First-principles data

amorphous SiO$_2$ with a surface OH density of 4.1 nm⁻², loss peak (mostly the umbrella of CH3 bonded to C) in the infrared difference spectrum (after less before, reacting groups only, field normal to the surface, 20 cm-1 line width) of the step O-H* + O-Hf(NEtMe)3* → (O)2Hf(NEtMe)2* + HNEtMe (earlier: Hf(NEtMe)4 binds at O-H and loses NEtMe as HNEtMe), cell covering 1.5 square nanometres by r²SCAN+rVV10 (remark: such values missed their lab check in r2SCAN+rVV10; one small patch, and a learned potential made the glass; the product may have lower forms) => ν̃_harm 1383 cm-1
hydroxylated monoclinic HfO$_2$($\bar{1}$11) with terminal and bridging OH densities of 2.3 and 2.3 nm⁻² respectively, band of the O-H stretch of hydrogen-bonded OH bonded to two Hf and Mo (one mode per cell) at the reacting site after the step Mo(CO)6 → Mo(CO)5* + CO, cell covering 1.3 square nanometres by DFT (PBEsol) (remark: such values missed their lab check in r2SCAN+rVV10; the product may have lower forms) => ν̃_harm 2151 cm-1
otherwise H-terminated 4H-SiC(11$\bar{2}$0), band of the bend of SiH bonded to three C (the highest in wavenumber of 3 such; one mode per cell) at the reacting site after the step SiH4(g) → SiH3* + H* (at two bonded surface atoms (bare Si and bare C)), cell covering 1.1 square nanometres by rev-vdW-DF2 (remark: the product may have lower forms) => ν̃_harm 880 cm-1
gaseous TiOI2⁻, doublet, anion of: diiodooxotitanium by ωB97X-D3(BJ) => ω$_{harm}$ (mode 1 of 6, numbered by increasing wavenumber) 49 cm-1, ω$_{harm}$ (mode 2 of 6, numbered by increasing wavenumber) 102 cm-1, ω$_{harm}$ (mode 3 of 6, numbered by increasing wavenumber) 146 cm-1, ω$_{harm}$ (mode 4 of 6, numbered by increasing wavenumber) 177 cm-1, ω$_{harm}$ (mode 5 of 6, numbered by increasing wavenumber) 313 cm-1, ω$_{harm}$ (mode 6 of 6, numbered by increasing wavenumber) 1033 cm-1
gaseous IO2⁻, singlet, anion of: iodine dioxide by ωB97X-D3(BJ) => ω$_{harm}$ (mode 1 of 3, numbered by increasing wavenumber) 259 cm-1, ω$_{harm}$ (mode 2 of 3, numbered by increasing wavenumber) 746 cm-1, ω$_{harm}$ (mode 3 of 3, numbered by increasing wavenumber) 758 cm-1
diamond cubic Si [#227], substitutional oxygen atom, charge -1, C2v symmetry, local vibrational mode: the highest of 2, an asymmetric Si-O-Si stretch by HSE06 at r²SCAN's lattice => harmonic wavenumber for a supercell of 64 lattice sites with single-k-point sampling 891 cm-1
otherwise hydrogen-covered germanium (110) face, loss peak (mostly the Ge-H stretch of GeH bonded to three Ge; the higher in wavenumber of 2 such) in the infrared difference spectrum (after less before, reacting groups only, field normal to the surface, 20 cm-1 line width) of the step H2S(g) → SH* + H* (at two bonded surface atoms (bare Ge and bare Ge)), cell covering 1.4 square nanometres by r²SCAN+rVV10 (remark: the product may have lower forms) => ν̃_harm 2041 cm-1
β-Si$_3$N$_4$(0001) surface terminated with 6.0 NH$_2$ and 6.0 NH per nm², band of the N-N stretch of NH2 bonded to N (mixed with the skeletal bend at Mo bonded to four F and two N; one mode per cell) at the reacting site after the step N-MoF5* + N2H4 → N-MoF4(NHNH2)* + HF (earlier: MoF6 binds at N-H and loses F as HF; one surface proton had also moved), cell covering 1.5 square nanometres by rev-vdW-DF2 (remark: such values missed their lab check in r2SCAN+rVV10; the product may have lower forms) => ν̃_harm 1173 cm-1
clean GaN(10-10), band of the O-H stretch of OH bonded to Ga (one mode per cell) at the reacting site after the step H2O(g) → OH* + H* (at two bonded surface atoms (bare Ga and bare N)), cell covering 1.3 square nanometres by r²SCAN+rVV10 (remark: the product may have lower forms) => ν̃_harm 3751 cm-1, Morse-estimated fundamental ν$_{01}$ 3562 cm-1, harmonic band position after H → D exchange 2731 cm-1
alpha-Al$_2$O$_3$ [#167], hydrogen in an interstitial position adjacent to substitutional zinc on the aluminum site, charge 0, C1 symmetry, local vibrational mode: the highest of 3, mainly a stretch of O-H by RPBE at r²SCAN's lattice (remark: rough, as the stretch pulls hard on its neighbours) => ν$_{harm}$ 3077 cm-1
A-type La$_2$O$_3$, hydrogen in an interstitial position adjacent to hydrogen in an interstitial position, charge +2, at a 4-fold site of O, C1 but nearly Cs symmetry, local vibrational mode: the highest of 6, shared by the defect's H and H by r2SCAN meta-GGA => ν$_{harm}$ 3179 cm-1, harmonic frequency with both H atoms of the defect replaced by D 2322 cm-1, harmonic LVM frequency with one ¹⁶O located 0.99 Å from the defect H replaced by ¹⁸O 3171 cm-1
gaseous InH2I⁺, doublet, cation of: dihydridoiodoindium by ωB97X-D3(BJ) => ω$_{harm}$ (mode 1 of 6, numbered by increasing wavenumber) 129 cm-1, ω$_{harm}$ (mode 2 of 6, numbered by increasing wavenumber) 281 cm-1, ω$_{harm}$ (mode 3 of 6, numbered by increasing wavenumber) 593 cm-1, ω$_{harm}$ (mode 4 of 6, numbered by increasing wavenumber) 609 cm-1, ω$_{harm}$ (mode 5 of 6, numbered by increasing wavenumber) 2000 cm-1, ω$_{harm}$ (mode 6 of 6, numbered by increasing wavenumber) 2045 cm-1
wurtzite ZnO [P63mc], Al on Zn's site next to N on O's site, charge 0, Cs symmetry, local vibrational mode: the highest of 9, shared by the defect's Al and N by PBEsol at r²SCAN's lattice (remark: its lab check passed, but had no case like this) => ν$_{harm}$ 776 cm-1
clean Si0.75Ge0.25(001)-2×1, band of the Si-H stretch of SiH3 bonded to Si (one mode per cell) at the reacting site after the step SiH4(g) → SiH3* + H* (at the two atoms of one dimer (bare Si and bare Si)), 2.4 nm² cell by DFT (PBEsol) (remark: the product may have lower forms) => ν̃_harm 2142 cm-1
clean Si0.25Ge0.75(001)-2×1, band of the antisymmetric Si-H stretch of SiH3 bonded to Si (one mode per cell) at the reacting site after the step SiH4(g) → SiH3* + H* (at the two atoms of one dimer (bare Si and bare Si)), cell covering 2.5 square nanometres by rev-vdW-DF2 (remark: the product may have lower forms) => ν̃_harm 2138 cm-1
AlN(10$\bar{1}$0) with all Al on-top sites singly occupied by NH$_2$ and all N on-top sites by H, band of the antisymmetric N-H stretch of NH2 bonded to Al (one mode per cell) at the reacting site after the step N-H* + Hf(NEtMe)4 → N-Hf(NEtMe)3* + HNEtMe, cell covering 0.9 square nanometres by rev-vdW-DF2 (remark: the product may have lower forms) => ν̃_harm 3471 cm-1